HSE06 hybrid DFT gives CsRhSe2 (R3m) a calculated E_g (direct) of 2.004 eV.